amorphous InGaZnO4 (cooled at 270 K/ps), O atom (bonded to 1 In and 2 Ga; 2.93 Å from the defect) at an O vacancy holding one H (charge -1; as H on metal; the missing O was bonded to 2 In and 1 Ga; nearest metals Ga at 1.6 Å, In at 2.1 Å, In at 2.7 Å, Ga at 3.5 Å and Ga at 3.6 Å) by HSE06 on r2SCAN geometries (remark: such values missed their lab check; a learned potential made the glass; it may ionize in a larger cell; metals trap two of the electrons, and in HSE06 such forms are almost never as stable as charge +1) -> ¹⁷O quadrupolar coupling constant C_Q 6.18 MHz